Relaxed structures from a DFT study of CH2CH2OH adsorbed on Ir(111) precovered with 2.9 CH2CHCH2 per nm²

They can include metastable forms and reference structures, such as a clean host or a free molecule. Learned potentials proposed many of the starting structures, and made any amorphous part.

A slab (C11H20Ir96O), relaxed in rev-vdW-DF2 with the first 64 atoms held:
128
Lattice="10.9144 0 0 -5.4572 9.4522 0 0 0 30" pbc="T T F"
Ir 1.364 0.788 6
Ir 4.093 0.788 6
Ir 6.822 0.788 6
Ir 9.55 0.788 6
Ir 0 3.151 6
Ir 2.729 3.151 6
Ir 5.457 3.151 6
Ir 8.186 3.151 6
Ir -1.364 5.514 6
Ir 1.364 5.514 6
Ir 4.093 5.514 6
Ir 6.822 5.514 6
Ir -2.729 7.877 6
Ir 0 7.877 6
Ir 2.729 7.877 6
Ir 5.457 7.877 6
Ir 0 0 8.228
Ir 2.729 0 8.228
Ir 5.457 0 8.228
Ir 8.186 0 8.228
Ir -1.364 2.363 8.228
Ir 1.364 2.363 8.228
Ir 4.093 2.363 8.228
Ir 6.822 2.363 8.228
Ir -2.729 4.726 8.228
Ir 0 4.726 8.228
Ir 2.729 4.726 8.228
Ir 5.457 4.726 8.228
Ir -4.093 7.089 8.228
Ir -1.364 7.089 8.228
Ir 1.364 7.089 8.228
Ir 4.093 7.089 8.228
Ir 0 1.575 10.456
Ir 2.729 1.575 10.456
Ir 5.457 1.575 10.456
Ir 8.186 1.575 10.456
Ir -1.364 3.938 10.456
Ir 1.364 3.938 10.456
Ir 4.093 3.938 10.456
Ir 6.822 3.938 10.456
Ir -2.729 6.301 10.456
Ir 0 6.301 10.456
Ir 2.729 6.301 10.456
Ir 5.457 6.301 10.456
Ir -4.093 8.665 10.456
Ir -1.364 8.665 10.456
Ir 1.364 8.665 10.456
Ir 4.093 8.665 10.456
Ir 1.364 0.788 12.684
Ir 4.093 0.788 12.684
Ir 6.822 0.788 12.684
Ir 9.55 0.788 12.684
Ir 0 3.151 12.684
Ir 2.729 3.151 12.684
Ir 5.457 3.151 12.684
Ir 8.186 3.151 12.684
Ir -1.364 5.514 12.684
Ir 1.364 5.514 12.684
Ir 4.093 5.514 12.684
Ir 6.822 5.514 12.684
Ir -2.729 7.877 12.684
Ir 0 7.877 12.684
Ir 2.729 7.877 12.684
Ir 5.457 7.877 12.684
Ir 0.017 0.001 14.902
Ir 5.448 0.003 14.883
Ir 8.193 0.006 14.897
Ir -1.355 2.358 14.93
Ir 1.371 2.356 14.906
Ir 4.094 2.361 14.922
Ir 6.821 2.36 14.897
Ir -2.712 4.72 14.902
Ir 0.007 4.719 14.922
Ir 2.74 4.725 14.912
Ir 5.464 4.728 14.908
Ir -4.072 7.087 14.928
Ir -1.355 7.069 14.917
Ir 1.368 7.075 14.931
Ir 4.107 7.088 14.914
Ir -2.728 9.444 14.916
Ir 1.413 3.928 17.043
Ir 6.835 3.929 17.016
Ir -1.349 8.629 17.04
Ir 4.074 8.694 17.038
Ir 0.039 1.583 17.146
Ir 2.76 6.321 17.103
Ir -4.121 8.677 17.147
Ir 1.356 8.689 17.055
Ir 2.739 1.533 17.151
Ir 5.446 1.567 17.171
Ir 8.149 1.567 17.166
Ir -1.359 3.91 17.165
Ir 4.123 3.951 17.172
Ir -2.704 6.259 17.163
Ir 0.027 6.297 17.215
Ir 5.487 6.306 17.151
C 3.378 1.296 19.173
C 4.7 1.988 19.166
C 8.35 2.136 19.204
C -0.09 2.237 19.172
C -1.359 3.019 19.159
C 4.55 3.477 19.206
C -3.337 6.124 19.195
C 6.217 6.735 19.154
C -4.646 8.224 19.169
C 0.204 6.332 19.332
O 2.694 6.33 19.344
H 3.457 0.234 19.454
H 0.784 2.846 19.455
H 7.582 5.081 19.545
H 2.68 5.365 19.518
H 5.308 8.679 19.456
H 7.446 2.647 19.564
H 5.451 4.002 19.555
H 1.566 7.999 19.637
H 0.074 5.306 19.717
H -0.633 6.934 19.721
H 8.502 1.203 19.773
H -0.117 1.323 19.792
H 5.478 1.557 19.821
H 2.606 1.786 19.793
H 3.693 3.781 19.841
H -1.395 3.911 19.811
H 5.441 6.272 19.79
H -2.611 6.712 19.783
H -3.833 8.65 19.784
C 1.474 6.928 19.889
H 1.537 6.812 20.988

A slab (C11H20Ir96O), relaxed in rev-vdW-DF2 with the first 64 atoms held:
128
Lattice="10.9144 0 0 -5.4572 9.4522 0 0 0 30" pbc="T T F"
Ir 1.364 0.788 6
Ir 4.093 0.788 6
Ir 6.822 0.788 6
Ir 9.55 0.788 6
Ir 0 3.151 6
Ir 2.729 3.151 6
Ir 5.457 3.151 6
Ir 8.186 3.151 6
Ir -1.364 5.514 6
Ir 1.364 5.514 6
Ir 4.093 5.514 6
Ir 6.822 5.514 6
Ir -2.729 7.877 6
Ir 0 7.877 6
Ir 2.729 7.877 6
Ir 5.457 7.877 6
Ir 0 0 8.228
Ir 2.729 0 8.228
Ir 5.457 0 8.228
Ir 8.186 0 8.228
Ir -1.364 2.363 8.228
Ir 1.364 2.363 8.228
Ir 4.093 2.363 8.228
Ir 6.822 2.363 8.228
Ir -2.729 4.726 8.228
Ir 0 4.726 8.228
Ir 2.729 4.726 8.228
Ir 5.457 4.726 8.228
Ir -4.093 7.089 8.228
Ir -1.364 7.089 8.228
Ir 1.364 7.089 8.228
Ir 4.093 7.089 8.228
Ir 0 1.575 10.456
Ir 2.729 1.575 10.456
Ir 5.457 1.575 10.456
Ir 8.186 1.575 10.456
Ir -1.364 3.938 10.456
Ir 1.364 3.938 10.456
Ir 4.093 3.938 10.456
Ir 6.822 3.938 10.456
Ir -2.729 6.301 10.456
Ir 0 6.301 10.456
Ir 2.729 6.301 10.456
Ir 5.457 6.301 10.456
Ir -4.093 8.665 10.456
Ir -1.364 8.665 10.456
Ir 1.364 8.665 10.456
Ir 4.093 8.665 10.456
Ir 1.364 0.788 12.684
Ir 4.093 0.788 12.684
Ir 6.822 0.788 12.684
Ir 9.55 0.788 12.684
Ir 0 3.151 12.684
Ir 2.729 3.151 12.684
Ir 5.457 3.151 12.684
Ir 8.186 3.151 12.684
Ir -1.364 5.514 12.684
Ir 1.364 5.514 12.684
Ir 4.093 5.514 12.684
Ir 6.822 5.514 12.684
Ir -2.729 7.877 12.684
Ir 0 7.877 12.684
Ir 2.729 7.877 12.684
Ir 5.457 7.877 12.684
Ir 2.731 0 14.915
Ir 5.46 0.006 14.885
Ir 1.363 2.345 14.927
Ir 6.84 2.348 14.927
Ir -1.352 2.353 14.93
Ir 4.099 2.357 14.915
Ir -2.726 4.737 14.88
Ir 0.007 4.74 14.895
Ir 2.741 4.721 14.901
Ir 5.459 4.719 14.908
Ir -4.085 7.094 14.922
Ir -1.364 7.093 14.914
Ir 1.369 7.084 14.923
Ir 4.106 7.086 14.935
Ir -5.439 9.448 14.91
Ir 2.748 9.448 14.894
Ir 6.871 3.943 17.026
Ir 1.346 3.959 17.032
Ir -1.318 8.697 17.044
Ir 1.368 8.676 17.045
Ir 4.104 3.921 17.15
Ir -1.358 3.983 17.053
Ir 2.744 6.305 17.105
Ir 4.115 8.633 17.06
Ir -4.04 8.669 17.149
Ir 0.026 1.597 17.173
Ir 2.724 1.595 17.157
Ir 5.493 1.576 17.162
Ir 8.182 1.578 17.178
Ir -2.723 6.295 17.178
Ir 0.007 6.311 17.215
Ir 5.47 6.26 17.151
C 4.118 3.092 19.15
C 5.334 2.235 19.178
C 2.878 2.269 19.175
C 6.056 6.101 19.192
C -3.502 6.722 19.169
C -3.573 8.21 19.183
C 9.582 0.841 19.256
C 8.287 1.452 19.314
C -0.114 1.593 19.309
C 0.121 6.331 19.335
O 2.619 6.25 19.371
H 4.187 9.192 19.352
H 6.229 2.789 19.487
H 1.993 2.851 19.469
H 6.065 5.057 19.533
H 2.552 5.279 19.492
H -2.632 8.689 19.495
H 7.474 0.817 19.674
H 0.751 1.073 19.719
H 8.278 2.464 19.736
H -0.228 2.62 19.679
H -0.067 5.308 19.707
H -0.694 6.97 19.714
H 1.53 7.941 19.674
H 5.224 1.324 19.795
H 2.956 1.363 19.804
H 4.149 3.965 19.832
H -2.744 6.253 19.821
H 5.301 6.674 19.759
H -4.408 8.593 19.796
C 1.409 6.87 19.912
H 1.457 6.738 21.01

A slab (C11H20Ir96O), relaxed in rev-vdW-DF2 with the first 64 atoms held:
128
Lattice="10.9144 0 0 -5.4572 9.4522 0 0 0 30" pbc="T T F"
Ir 1.364 0.788 6
Ir 4.093 0.788 6
Ir 6.822 0.788 6
Ir 9.55 0.788 6
Ir 0 3.151 6
Ir 2.729 3.151 6
Ir 5.457 3.151 6
Ir 8.186 3.151 6
Ir -1.364 5.514 6
Ir 1.364 5.514 6
Ir 4.093 5.514 6
Ir 6.822 5.514 6
Ir -2.729 7.877 6
Ir 0 7.877 6
Ir 2.729 7.877 6
Ir 5.457 7.877 6
Ir 0 0 8.228
Ir 2.729 0 8.228
Ir 5.457 0 8.228
Ir 8.186 0 8.228
Ir -1.364 2.363 8.228
Ir 1.364 2.363 8.228
Ir 4.093 2.363 8.228
Ir 6.822 2.363 8.228
Ir -2.729 4.726 8.228
Ir 0 4.726 8.228
Ir 2.729 4.726 8.228
Ir 5.457 4.726 8.228
Ir -4.093 7.089 8.228
Ir -1.364 7.089 8.228
Ir 1.364 7.089 8.228
Ir 4.093 7.089 8.228
Ir 0 1.575 10.456
Ir 2.729 1.575 10.456
Ir 5.457 1.575 10.456
Ir 8.186 1.575 10.456
Ir -1.364 3.938 10.456
Ir 1.364 3.938 10.456
Ir 4.093 3.938 10.456
Ir 6.822 3.938 10.456
Ir -2.729 6.301 10.456
Ir 0 6.301 10.456
Ir 2.729 6.301 10.456
Ir 5.457 6.301 10.456
Ir -4.093 8.665 10.456
Ir -1.364 8.665 10.456
Ir 1.364 8.665 10.456
Ir 4.093 8.665 10.456
Ir 1.364 0.788 12.684
Ir 4.093 0.788 12.684
Ir 6.822 0.788 12.684
Ir 9.55 0.788 12.684
Ir 0 3.151 12.684
Ir 2.729 3.151 12.684
Ir 5.457 3.151 12.684
Ir 8.186 3.151 12.684
Ir -1.364 5.514 12.684
Ir 1.364 5.514 12.684
Ir 4.093 5.514 12.684
Ir 6.822 5.514 12.684
Ir -2.729 7.877 12.684
Ir 0 7.877 12.684
Ir 2.729 7.877 12.684
Ir 5.457 7.877 12.684
Ir 0.007 0.009 14.881
Ir 8.186 0.006 14.911
Ir 1.376 2.344 14.934
Ir 4.1 2.349 14.918
Ir 6.823 2.35 14.923
Ir -1.359 2.363 14.916
Ir -2.719 4.73 14.905
Ir -0.007 4.72 14.911
Ir 2.731 4.718 14.861
Ir 5.474 4.742 14.898
Ir -4.082 7.08 14.92
Ir -1.354 7.075 14.938
Ir 1.361 7.085 14.92
Ir 4.121 7.096 14.918
Ir -2.722 9.444 14.893
Ir 0.013 9.445 14.91
Ir 6.807 3.949 17.026
Ir 1.409 3.965 17.035
Ir 4.086 3.977 17.041
Ir 2.76 6.292 17.046
Ir -4.108 8.696 17.04
Ir 8.168 1.584 17.149
Ir -1.368 3.926 17.147
Ir -1.37 8.633 17.053
Ir 1.374 8.654 17.092
Ir 4.107 8.685 17.058
Ir 0.018 1.58 17.163
Ir 2.715 1.588 17.208
Ir 5.469 1.601 17.154
Ir -2.723 6.294 17.17
Ir 0.036 6.29 17.212
Ir 5.443 6.317 17.341
C -1.406 3.081 19.145
C 3.988 0.888 19.236
C 8.279 2.248 19.167
C -0.176 2.254 19.18
H 2.453 7.849 19.241
C 5.277 1.53 19.276
C 0.328 6.195 19.319
C -3.141 6.352 19.262
C 6.361 6.787 19.314
H -1.502 9.239 19.297
C 2.744 1.566 19.355
C 5.26 5.893 19.45
O 1.616 8.355 19.385
H 0.699 2.837 19.488
H 7.39 2.823 19.459
H 1.126 5.459 19.522
H 6.184 7.846 19.543
H 6.092 0.922 19.676
H 1.903 0.973 19.72
H 5.251 2.545 19.692
H 2.787 2.588 19.748
H 5.464 4.845 19.688
H -2.993 5.346 19.683
H -2.46 7.072 19.736
H -0.268 1.339 19.795
H 8.354 1.33 19.778
H -1.407 3.966 19.807
H -0.597 5.793 19.759
H 4.317 6.266 19.859
C 0.641 7.489 20.041
H -0.252 8.116 20.147
H 1.035 7.29 21.055

A slab (C11H20Ir96O), relaxed in rev-vdW-DF2 with the first 64 atoms held:
128
Lattice="10.9144 0 0 -5.4572 9.4522 0 0 0 30" pbc="T T F"
Ir 1.364 0.788 6
Ir 4.093 0.788 6
Ir 6.822 0.788 6
Ir 9.55 0.788 6
Ir 0 3.151 6
Ir 2.729 3.151 6
Ir 5.457 3.151 6
Ir 8.186 3.151 6
Ir -1.364 5.514 6
Ir 1.364 5.514 6
Ir 4.093 5.514 6
Ir 6.822 5.514 6
Ir -2.729 7.877 6
Ir 0 7.877 6
Ir 2.729 7.877 6
Ir 5.457 7.877 6
Ir 0 0 8.228
Ir 2.729 0 8.228
Ir 5.457 0 8.228
Ir 8.186 0 8.228
Ir -1.364 2.363 8.228
Ir 1.364 2.363 8.228
Ir 4.093 2.363 8.228
Ir 6.822 2.363 8.228
Ir -2.729 4.726 8.228
Ir 0 4.726 8.228
Ir 2.729 4.726 8.228
Ir 5.457 4.726 8.228
Ir -4.093 7.089 8.228
Ir -1.364 7.089 8.228
Ir 1.364 7.089 8.228
Ir 4.093 7.089 8.228
Ir 0 1.575 10.456
Ir 2.729 1.575 10.456
Ir 5.457 1.575 10.456
Ir 8.186 1.575 10.456
Ir -1.364 3.938 10.456
Ir 1.364 3.938 10.456
Ir 4.093 3.938 10.456
Ir 6.822 3.938 10.456
Ir -2.729 6.301 10.456
Ir 0 6.301 10.456
Ir 2.729 6.301 10.456
Ir 5.457 6.301 10.456
Ir -4.093 8.665 10.456
Ir -1.364 8.665 10.456
Ir 1.364 8.665 10.456
Ir 4.093 8.665 10.456
Ir 1.364 0.788 12.684
Ir 4.093 0.788 12.684
Ir 6.822 0.788 12.684
Ir 9.55 0.788 12.684
Ir 0 3.151 12.684
Ir 2.729 3.151 12.684
Ir 5.457 3.151 12.684
Ir 8.186 3.151 12.684
Ir -1.364 5.514 12.684
Ir 1.364 5.514 12.684
Ir 4.093 5.514 12.684
Ir 6.822 5.514 12.684
Ir -2.729 7.877 12.684
Ir 0 7.877 12.684
Ir 2.729 7.877 12.684
Ir 5.457 7.877 12.684
Ir 2.722 0.003 14.885
Ir 5.458 0.001 14.897
Ir -1.346 2.366 14.908
Ir 1.369 2.364 14.927
Ir 4.09 2.354 14.906
Ir 6.817 2.353 14.909
Ir -2.708 4.725 14.899
Ir 0.021 4.726 14.917
Ir 2.731 4.724 14.912
Ir 5.46 4.726 14.888
Ir -4.079 7.073 14.925
Ir -1.35 7.076 14.934
Ir 1.363 7.066 14.935
Ir 4.104 7.086 14.925
Ir 2.737 9.435 14.887
Ir 5.458 9.445 14.913
Ir 4.134 3.921 17.029
Ir -4.081 8.644 17.041
Ir 1.35 8.685 17.037
Ir 8.198 1.574 17.055
Ir -1.343 3.891 17.053
Ir 6.839 3.924 17.051
Ir 5.483 6.258 17.148
Ir -1.375 8.708 17.054
Ir 4.057 8.686 17.148
Ir -0.007 1.533 17.16
Ir 2.721 1.56 17.179
Ir 5.477 1.575 17.228
Ir 1.413 3.946 17.155
Ir -2.732 6.309 17.166
Ir 0.032 6.323 17.214
Ir 2.779 6.297 17.171
C 0.612 1.337 19.189
C 1.946 2.001 19.171
C 1.84 3.488 19.195
C 4.931 6.162 19.2
C 3.557 6.744 19.166
C 3.573 8.235 19.183
C 5.565 1.601 19.348
C -1.183 5.727 19.285
C -2.526 6.27 19.291
H -1.09 4.635 19.402
C 0.014 6.499 19.364
H 0.664 0.282 19.497
H 7.734 1.691 19.515
H 2.761 3.984 19.536
H 2.612 8.677 19.49
H 6.916 3.273 19.615
H 4.965 5.127 19.572
H 5.461 0.565 19.71
H 4.701 2.173 19.719
H 7.629 5.594 19.699
H 5.659 6.784 19.75
H -2.608 7.29 19.687
H -0.095 7.543 19.677
H 2.72 1.551 19.817
H -0.155 1.865 19.786
H 0.981 3.851 19.788
H 0.896 6.002 19.77
H 2.821 6.257 19.828
H 4.387 8.673 19.786
C 6.827 2.204 19.924
O 6.772 2.082 21.35
H 7.577 2.478 21.725

A slab (C11H20Ir96O), relaxed in rev-vdW-DF2 with the first 64 atoms held:
128
Lattice="10.9144 0 0 -5.4572 9.4522 0 0 0 30" pbc="T T F"
Ir 1.364 0.788 6
Ir 4.093 0.788 6
Ir 6.822 0.788 6
Ir 9.55 0.788 6
Ir 0 3.151 6
Ir 2.729 3.151 6
Ir 5.457 3.151 6
Ir 8.186 3.151 6
Ir -1.364 5.514 6
Ir 1.364 5.514 6
Ir 4.093 5.514 6
Ir 6.822 5.514 6
Ir -2.729 7.877 6
Ir 0 7.877 6
Ir 2.729 7.877 6
Ir 5.457 7.877 6
Ir 0 0 8.228
Ir 2.729 0 8.228
Ir 5.457 0 8.228
Ir 8.186 0 8.228
Ir -1.364 2.363 8.228
Ir 1.364 2.363 8.228
Ir 4.093 2.363 8.228
Ir 6.822 2.363 8.228
Ir -2.729 4.726 8.228
Ir 0 4.726 8.228
Ir 2.729 4.726 8.228
Ir 5.457 4.726 8.228
Ir -4.093 7.089 8.228
Ir -1.364 7.089 8.228
Ir 1.364 7.089 8.228
Ir 4.093 7.089 8.228
Ir 0 1.575 10.456
Ir 2.729 1.575 10.456
Ir 5.457 1.575 10.456
Ir 8.186 1.575 10.456
Ir -1.364 3.938 10.456
Ir 1.364 3.938 10.456
Ir 4.093 3.938 10.456
Ir 6.822 3.938 10.456
Ir -2.729 6.301 10.456
Ir 0 6.301 10.456
Ir 2.729 6.301 10.456
Ir 5.457 6.301 10.456
Ir -4.093 8.665 10.456
Ir -1.364 8.665 10.456
Ir 1.364 8.665 10.456
Ir 4.093 8.665 10.456
Ir 1.364 0.788 12.684
Ir 4.093 0.788 12.684
Ir 6.822 0.788 12.684
Ir 9.55 0.788 12.684
Ir 0 3.151 12.684
Ir 2.729 3.151 12.684
Ir 5.457 3.151 12.684
Ir 8.186 3.151 12.684
Ir -1.364 5.514 12.684
Ir 1.364 5.514 12.684
Ir 4.093 5.514 12.684
Ir 6.822 5.514 12.684
Ir -2.729 7.877 12.684
Ir 0 7.877 12.684
Ir 2.729 7.877 12.684
Ir 5.457 7.877 12.684
Ir 1.378 2.346 14.88
Ir -1.353 2.357 14.904
Ir 4.099 2.359 14.91
Ir 6.829 2.366 14.894
Ir -2.715 4.715 14.914
Ir 0.001 4.726 14.918
Ir 2.746 4.729 14.889
Ir 5.47 4.72 14.922
Ir -1.36 7.096 14.901
Ir 1.361 7.11 14.945
Ir 4.105 7.09 14.903
Ir 6.825 7.076 14.907
Ir -2.723 9.449 14.923
Ir 0.006 9.448 14.93
Ir 2.742 9.44 14.916
Ir 5.467 9.428 14.913
Ir 0.044 1.562 17.036
Ir 5.487 1.616 17.041
Ir 1.391 3.921 17.035
Ir -2.695 6.289 17.032
Ir 2.723 6.296 17.039
Ir 8.204 1.608 17.053
Ir 4.064 3.952 17.148
Ir 0.017 6.295 17.107
Ir 4.123 8.656 17.145
Ir 2.752 1.6 17.162
Ir -1.319 3.908 17.21
Ir 6.865 3.939 17.17
Ir 5.462 6.277 17.158
Ir -4.089 8.625 17.156
Ir -1.386 8.672 17.179
Ir 1.357 8.7 17.246
C 3.258 1.149 19.184
C 4.162 4.61 19.174
C 6.634 4.571 19.19
C 5.413 5.425 19.154
C -3.526 8.514 19.202
C -2.158 9.109 19.174
C -1.033 3.722 19.309
C 3.87 8.752 19.263
C 2.561 9.384 19.26
H 8.002 1.034 19.35
O -0.232 6.079 19.412
H -1.195 6.276 19.394
C 1.324 8.699 19.406
H 4.22 1.605 19.468
H -0.644 2.712 19.535
H 7.518 5.133 19.521
H 3.272 5.192 19.467
H 0.983 4.458 19.627
H -3.551 7.477 19.567
H 3.876 7.742 19.692
H 4.663 9.383 19.678
H 2.446 1.582 19.798
H 4.223 3.699 19.795
H 6.526 3.651 19.794
H -2.014 3.8 19.799
H 5.43 6.313 19.812
H 1.351 7.673 19.776
H -1.419 8.64 19.85
H -4.253 9.121 19.767
H 0.476 9.287 19.764
C -0.055 4.714 19.899
H -0.134 4.76 21.002
